DFT results

LDA predicts that Co2Al3 in I4/mmm has a total magnetic moment per atom of 0.12 μB/atom.